AgCuAl₂Te₄ (I-4), +2% biaxial strain parallel to (100)
functional: optB88-vdW
strain-induced change in total energy: 4.012 meV atom⁻¹
average of the two in-plane principal stresses (tension taken as positive): 1.030 GPa

Be₄Te₃Se (Amm2), +2% biaxial strain parallel to (010)
functional: DFT (PBEsol)
strain-induced change in total energy: 5.309 meV atom⁻¹
average of the two in-plane principal stresses (tension taken as positive): 1.925 GPa

RbLiCl2 (P4/nmm), +2.4% uniaxial strain along [001], other dimensions held
functional: DFT (r2SCAN)
strain-induced change in total energy: 1.796 meV atom⁻¹
σ_uniaxial (tensile > 0): 0.880 GPa

InGa₂Al₂As₅ (I-4m2), uniaxial strain ε = +3% along [110]
functional: DFT (r2SCAN)
strain-induced change in total energy: 5.211 meV atom⁻¹
σ_uniaxial (tensile > 0): 2.396 GPa